DFT (PBEsol) predicts that the (100) face of tetragonal In₂Ni₉La in P4/mbm (8.2 Å thick film) has a density of states within about 0.2 eV of the Fermi energy of 1.237 states/eV per atom, a degree of spin polarisation around E_F of -46.87 % and a largest local magnetic moment (spin contribution) of 0.369 μ_B.
r2SCAN meta-GGA gives the (010) surface of CaMgPd in Pnma (8.6 Å film) (remark: doubtful) a density of states within about 0.2 eV of the Fermi energy of 0.453 states/eV per atom.
TM predicts that the (110) face of cubic SnZnRhIr in F-43m (11.0 Å thick film) has a density of states within about 0.2 eV of the Fermi energy of 0.471 states/eV per atom.
HISS predicts that the (010) face of orthorhombic LuB₂C in Pbam (13.5 Å thick film) has a density of states within about 0.2 eV of the Fermi energy of 0.142 states/eV per atom.
r2SCAN+SOC gives the (101) face of tetragonal TaHfGe in P4/nmm (10.2 Å thick film) a density of states within about 0.2 eV of the Fermi energy of 0.767 states/eV per atom.
WC predicts that the (001) face of tetragonal Au₂Ta₃ in I4/mmm (15.2 Å thick film) has a density of states within about 0.2 eV of the Fermi energy of 0.744 states/eV per atom.
r2SCAN+D3(BJ) predicts that a sheet of WReSe4 in Pmmn (2 layers) has a density of states within about 0.2 eV of the Fermi energy of 0.420 states/eV per atom.
SOGGA predicts that the (10-10) face of hexagonal GaPd₂Sr in P6₃/mmc (7.5 Å thick film) (remark: doubtful) has a density of states within about 0.2 eV of the Fermi energy of 0.315 states/eV per atom.
HISS gives the (10-11) face of rhombohedral Cr₇Mo₆ in R-3m (8.2 Å thick film) a density of states within about 0.2 eV of the Fermi energy of 0.553 states/eV per atom.
HSE12s gives the (100) face of tetragonal InPdZr₆ in I4/mmm (6.6 Å thick film) a density of states within about 0.2 eV of the Fermi energy of 1.222 states/eV per atom.
HSE06 hybrid DFT predicts that the (001) face of orthorhombic Pt₂W in Cmcm (6.8 Å thick film) has a density of states within about 0.2 eV of the Fermi energy of 0.414 states/eV per atom.
HSE06 hybrid DFT gives the (10-10) face of hexagonal Ga₃PtSr₃Ge₂ in P-62m (18.6 Å thick film) a density of states within about 0.2 eV of the Fermi energy of 0.390 states/eV per atom.
LDA (VWN) predicts that the (110) surface of MgIrAgIn in F-43m (9.1 Å film) has a density of states within about 0.2 eV of the Fermi energy of 0.394 states/eV per atom.
r2SCAN meta-GGA predicts that a sheet of TiTe in P4/nmm (3 layers) has a density of states within about 0.2 eV of the Fermi energy of 0.706 states/eV per atom.
r2SCAN meta-GGA predicts that orthorhombic Ni₄Pd₅ in Immm has a density of states within about 0.2 eV of the Fermi energy of 0.917 states/eV per atom, a degree of spin polarisation around E_F of -70.63 % and a largest local magnetic moment (spin contribution) of 1.041 μ_B.
r2SCAN meta-GGA gives the (110) surface of Ag2Cu7 in Immm (4.2 Å film) (remark: doubtful) a density of states within about 0.2 eV of the Fermi energy of 0.315 states/eV per atom.
r2SCAN meta-GGA predicts that the (010) face of monoclinic PdCaGe in P2₁/c (8.6 Å thick film) has a density of states within about 0.2 eV of the Fermi energy of 0.520 states/eV per atom.
v2-sregTM gives the (100) surface of Ru2CuAl3 in P4/nmm (6.3 Å film) a density of states within about 0.2 eV of the Fermi energy of 0.487 states/eV per atom.
r2SCAN meta-GGA predicts that the (11-20) face of rhombohedral Ti₂Zr₂C₃N in R-3m (6.3 Å thick film) has a density of states within about 0.2 eV of the Fermi energy of 0.427 states/eV per atom.
r2SCAN meta-GGA predicts that the (001) face of orthorhombic AlRu₆Ti₅ in Immm (6.4 Å thick film) has a density of states within about 0.2 eV of the Fermi energy of 0.710 states/eV per atom.
WC predicts that the (100) surface of BaPdP in I41md (6.6 Å film) has a density of states within about 0.2 eV of the Fermi energy of 0.798 states/eV per atom.
MS-B86bl predicts that the (100) surface of Nb5Fe in Cmmm (6.8 Å film) has a density of states within about 0.2 eV of the Fermi energy of 1.076 states/eV per atom, a degree of spin polarisation around E_F of -7.31 % and a largest local magnetic moment (spin contribution) of 1.840 μ_B.
DFT (PBEsol) gives the (110) surface of MoMn2Ga in Fm-3m (6.2 Å film) a density of states within about 0.2 eV of the Fermi energy of 0.942 states/eV per atom, a degree of spin polarisation around E_F of -17.51 % and a largest local magnetic moment (spin contribution) of 2.270 μ_B.
HSE06 hybrid DFT gives the (001) face of orthorhombic FeV₁₁ in Immm (6.2 Å thick film) a density of states within about 0.2 eV of the Fermi energy of 0.951 states/eV per atom.